DFT results

cinnabar-type mercury(II) telluride, (10-10) surface, 14.3 Å thick film; PET-OMAD-S (machine-learned potential); surface energy γ: 0.3 J m⁻²
B2 CuSc in Pm-3m, substitutional W impurity at the Sc site, on 1 of 16 sublattice sites; DFT (PBE); DOS within ~0.4 eV of EF: 0.878 states/eV per atom
cubic Zn3V in Pm-3m, substitutional In impurity at the Zn site, on 1 of 24 sublattice sites; DFT (PBE); ΔE_sub: 0.4 eV
SnPbTe2, (110)-oriented slab, approx. thickness: 10 Å, orientation: {100} (parent cubic basis), substitution: Cd for outermost Sn; DFT (PBEsol) (remark: doubtful); workfunction: 4.7 eV
InTe (indium(II) telluride), substitutional Sn impurity at the In site in a sheet, on 1 of 18 sublattice sites; hybrid DFT (HSE06); ionization potential (IP): 4.2 eV
B3N2P in P3m1, S substituting for P, 1 in 4; DFT-LDA (remark: doubtful: it includes the strain energy of another functional's geometry); ΔE_sub: 0.6 eV
monoclinic Ge2SiC3 in Cm; MACE-MPA-0 (machine-learned potential); E_form: 0.5 eV per atom
trigonal SbTe in P-3m1, substitutional As impurity at the Sb site (site 1 of 3), As doping level: 16.7%; PBE+D3(BJ); a: 4.250 Å; unit cell dimension c: 23.08 Å; average distance from the impurity site to the 6 nearest atoms: 2.938 Å; per-atom volume change ΔV/V0: -3.163 %
Co2FeAl in Fm-3m, neutral Al vacancy, 32-atom cell; DFT (PBEsol); DOS within ~0.4 eV of EF: 0.493 states/eV per atom; net spin magnetic moment per cell: 37.2 μ_B; maximum local spin moment: 2.671 μ_B
trigonal BiSbI6 in P312, 2D sheet, thickness of 2 layers; PBE+D3(BJ); average nearest-neighbour interatomic distance: 3.043 Å; height difference Δz between the highest and lowest atoms: 10.54 Å; mean interlayer distance: 6.938 Å
IrCo3 in Cmmm, Zn substituting for Co (next to 8 Co and 4 Ir), 4.17% Zn; DFT (PBEsol); a: 5.080 Å; lattice parameter b: 7.088 Å; unit cell dimension c: 2.569 Å; average distance from the impurity site to the 12 nearest atoms: 2.579 Å; per-atom volume change ΔV/V0: 0.779 %
orthorhombic BiZn in Pbca, (001) surface, 4.1 Å thick film; PET-OMat-S (machine-learned potential); surface energy γ: 0.2 J m⁻²